Calculated properties

| Compound | Space group | Functional | Result |
|---|---|---|---|
| Ni₂CuZn₆ | P-3m1 | DFT (r2SCAN) | plasma energy 7.37 eV; root-mean-square Fermi velocity 8.56 ×10⁵ m/s; product of electrical resistivity ρ and carrier mean free path λ 7.96 ×10⁻¹⁶ Ω m²; lowest plasma frequency ωp 7.13 eV; maximum plasma frequency 7.49 eV; ρλ product along the best axis 7.83 ×10⁻¹⁶ Ω m² |
| La2Ni4SnAs3 | P-4m2 | DFT (r2SCAN) | As 4p contribution to N(EF) in states per eV per As atom 0.34 |